Q: What does DFT (r2SCAN) give for LuHfRh2 (space group #225)?
A: The ρ is 13.00 g cm⁻³, the decomposition energy (negative if stable) is 51 meV per atom and the total density of states (TDOS) at E_F is 0.76 per eV per atom.

Task: estimate the r²SCAN+rVV10 result for K3Pb2Sn4H3 (space group #157).
Answer: ρ 4.94 g cm⁻³ and E_coh per atom 2.68 eV/atom

Q: What does DFT (r2SCAN) give for BaNi2P2 (space group #139)?
A: The ρ is 5.72 g cm⁻³, the decomposition energy (negative if stable) is -5 meV per atom, the E_coh per atom is 4.51 eV/atom and the total density of states (TDOS) at E_F is 0.66 per eV per atom.

Q: What does r²SCAN+rVV10 give for scandium trichloride (ScCl3) (space group #148)?
A: The ρ is 2.46 g cm⁻³, the decomposition energy (negative if stable) is -741 meV per atom and the E_coh per atom is 4.55 eV/atom.
Experimentally, it has a density of 2.39 g/cm³ (rhombohedral, 298 K, X-ray density) and a cohesive energy of 4.45 eV per atom (heats of formation).